DFT results

Q: What does PET-MAD-S 1.6 (machine-learned potential) give for hexagonal TaAu<sub>5</sub> (P-62m, hexagonal)?
A: The VRH shear modulus G is 43.27 GPa, the E<sub>Hill</sub> is 118.8 GPa, the elastic stiffness c11 is 227.2 GPa, the elastic stiffness c12 is 132.3 GPa, the elastic stiffness c13 is 117.4 GPa and the elastic stiffness c33 is 217.0 GPa.

Task: estimate the PET-OMat-S (machine-learned potential) result for monoclinic NaLi<sub>2</sub>Lu<sub>3</sub>S<sub>6</sub> (C2/m, monoclinic).
Answer: VRH shear modulus G 30.96 GPa, E<sub>Hill</sub> 77.37 GPa, maximum zone-centre vibrational frequency of the computational cell 290.8 cm-1, ΔE<sub>mix</sub> vs. R-3m LiLuS<sub>2</sub> and R-3m NaLuS<sub>2</sub> 9.982 meV/atom, isotropic Poisson ratio (VRH) 0.250 and longitudinal sound speed in the polycrystalline material 4.257 km s⁻¹

Q: What does PET-OMAD-S (machine-learned potential) give for orthorhombic ordered Cd<sub>0.75</sub>Zn<sub>0.25</sub>Se<sub>0.25</sub>Te<sub>0.75</sub> (Pmm2, orthorhombic)?
A: The VRH shear modulus G is 15.54 GPa, the E<sub>Hill</sub> is 41.72 GPa, the isotropic Poisson ratio (VRH) is 0.342, the longitudinal sound speed in the polycrystalline material is 3.349 km s⁻¹, the aggregate shear-wave velocity V<sub>S</sub> is 1.640 km s⁻¹ and the elastic Debye temperature θ<sub>D</sub> is 174.5 K.

Task: estimate the PET-OMAD-S (machine-learned potential) result for tetragonal K<sub>2</sub>ZnSiS<sub>4</sub> (I-4, tetragonal).
Answer: VRH shear modulus G 11.93 GPa, E<sub>Hill</sub> 31.88 GPa, elastic stiffness c11 73.85 GPa, elastic stiffness c12 27.50 GPa, elastic stiffness c13 24.82 GPa and elastic stiffness c33 28.27 GPa

Task: estimate the PET-OMat-S+D3(BJ) (machine-learned potential) result for monoclinic Ga<sub>2</sub>B<sub>2</sub>AsPSb<sub>2</sub> (C2, monoclinic).
Answer: VRH shear modulus G 52.79 GPa, E<sub>Hill</sub> 131.1 GPa, maximum zone-centre vibrational frequency of the computational cell 637.8 cm-1, ΔE<sub>mix</sub> vs. I212121 GaBPSb and I212121 GaBAsSb -3.309 meV/atom, isotropic Poisson ratio (VRH) 0.242 and H<sub>V</sub> (empirical estimate) 7.972 GPa

Q: What does SevenNet-0 (machine-learned potential) give for trigonal ordered CdPbS<sub>0.5</sub>Se<sub>1.5</sub> (P3m1, trigonal)?
A: The VRH shear modulus G is 5.25 GPa, the E<sub>Hill</sub> is 14.95 GPa, the elastic stiffness c11 is 43.67 GPa, the elastic stiffness c12 is 26.57 GPa, the elastic stiffness c13 is 25.11 GPa and the elastic stiffness c33 is 55.02 GPa.

Task: estimate the PET-OMat-S (machine-learned potential) result for monoclinic Ba<sub>4</sub>PI<sub>5</sub> (C2/m, monoclinic).
Answer: VRH shear modulus G 6.84 GPa, E<sub>Hill</sub> 17.12 GPa, isotropic Poisson ratio (VRH) 0.252, longitudinal sound speed in the polycrystalline material 2.263 km s⁻¹, aggregate shear-wave velocity V<sub>S</sub> 1.304 km s⁻¹ and elastic Debye temperature θ<sub>D</sub> 116.9 K

Q: What does PET-OMat-S (machine-learned potential) give for monoclinic InAlGaP<sub>2</sub>Sb (Cm, monoclinic)?
A: The VRH shear modulus G is 30.10 GPa, the E<sub>Hill</sub> is 76.52 GPa, the maximum zone-centre vibrational frequency of the computational cell is 400.0 cm-1, the ΔE<sub>mix</sub> vs. Cm InGa<sub>2</sub>P<sub>2</sub>Sb and Cm InAl<sub>2</sub>P<sub>2</sub>Sb is 8.339 meV/atom, the isotropic Poisson ratio (VRH) is 0.271 and the H<sub>V</sub> (empirical estimate) is 4.545 GPa.

Q: What does PBEsol give for double half-Heusler Ti<sub>2</sub>Ni<sub>2</sub>InSb?
A: The VRH shear modulus G is 71.35 GPa, the E<sub>Hill</sub> is 182.3 GPa, the elastic stiffness c11 is 240.3 GPa, the elastic stiffness c12 is 84.46 GPa, the elastic stiffness c13 is 85.72 GPa and the elastic stiffness c33 is 237.5 GPa.

Q: What does PET-OMat-S (machine-learned potential) give for triclinic ordered Ba<sub>0.5</sub>Sr<sub>0.5</sub>C<sub>2</sub> (P-1, triclinic)?
A: The VRH shear modulus G is 10.72 GPa, the E<sub>Hill</sub> is 29.55 GPa, the maximum zone-centre vibrational frequency of the computational cell is 1871 cm-1, the ΔE<sub>mix</sub> vs. C2/c BaC<sub>2</sub> and C2/c SrC<sub>2</sub> is 2.627 meV/atom, the isotropic Poisson ratio (VRH) is 0.378 and the longitudinal sound speed in the polycrystalline material is 3.954 km s⁻¹.

Q: What does SevenNet-0 (machine-learned potential) give for trigonal ordered Sn<sub>0.25</sub>Si<sub>1.25</sub>Ge<sub>0.5</sub>C (P3m1, trigonal)?
A: The VRH shear modulus G is 48.94 GPa, the E<sub>Hill</sub> is 129.5 GPa, the elastic stiffness c11 is 189.8 GPa, the elastic stiffness c12 is 79.67 GPa, the elastic stiffness c13 is 86.00 GPa and the elastic stiffness c33 is 216.4 GPa.

Q: What does PET-OMAD-S (machine-learned potential) give for rhombohedral InGa<sub>3</sub>AsBi<sub>3</sub> (R3m, rhombohedral)?
A: The VRH shear modulus G is 15.13 GPa, the E<sub>Hill</sub> is 40.42 GPa, the elastic stiffness c11 is 61.75 GPa, the elastic stiffness c12 is 30.04 GPa, the elastic stiffness c13 is 27.43 GPa and the elastic stiffness c33 is 78.06 GPa.

Q: What does PET-OMAD-S (machine-learned potential) give for AuVO3 (Cm)?
A: The VRH shear modulus G is 23.21 GPa, the E<sub>Hill</sub> is 63.83 GPa, the isotropic Poisson ratio (VRH) is 0.375, the longitudinal sound speed in the polycrystalline material is 4.318 km s⁻¹, the aggregate shear-wave velocity V<sub>S</sub> is 1.930 km s⁻¹ and the elastic Debye temperature θ<sub>D</sub> is 258.5 K.

Q: What does PET-OMAD-S (machine-learned potential) give for trigonal MgTiCu<sub>2</sub>Ga<sub>2</sub> (P-3m1, trigonal)?
A: The VRH shear modulus G is 49.81 GPa, the E<sub>Hill</sub> is 125.5 GPa, the elastic stiffness c11 is 210.0 GPa, the elastic stiffness c12 is 78.80 GPa, the elastic stiffness c13 is 34.01 GPa and the elastic stiffness c33 is 118.8 GPa.

Task: estimate the PET-MAD-S 1.6 (machine-learned potential) result for monoclinic Cu<sub>2</sub>HgSiSe<sub>3</sub>S (Cm, monoclinic).
Answer: VRH shear modulus G 25.53 GPa, E<sub>Hill</sub> 67.64 GPa, maximum zone-centre vibrational frequency of the computational cell 443.2 cm-1, ΔE<sub>mix</sub> vs. I-42m Cu<sub>2</sub>HgSiS<sub>4</sub> and I-42m Cu<sub>2</sub>HgSiSe<sub>4</sub> 3.520 meV/atom, isotropic Poisson ratio (VRH) 0.325 and longitudinal sound speed in the polycrystalline material 4.054 km s⁻¹

Q: What does optPBE-vdW give for monoclinic ordered CuBS<sub>0.5</sub>Se<sub>1.5</sub> (C2, monoclinic)?
A: The VRH shear modulus G is 47.68 GPa, the E<sub>Hill</sub> is 121.4 GPa, the isotropic Poisson ratio (VRH) is 0.274, the longitudinal sound speed in the polycrystalline material is 5.445 km s⁻¹, the aggregate shear-wave velocity V<sub>S</sub> is 3.040 km s⁻¹ and the elastic Debye temperature θ<sub>D</sub> is 393.4 K.